Task: estimate the DFT-HSE06 result for silver thioarsenate (#121) (remark: doubtful).
Answer: hole effective mass mh* harmonically averaged over directions 0.913 mₑ